Formula  Space group  Method  Formation energy from the elements [eV per atom]
Hg3Te2At2  I213  r2SCAN+rVV10  -0.21